Q: What does revPBE give for Hg2SSe [R-3m]?
A: The density of electronic states g(E) within roughly 0.2 eV on either side of the Fermi level is 0.487 states/eV per atom and the mean carrier speed at the Fermi energy is 4.977 10⁵ m/s.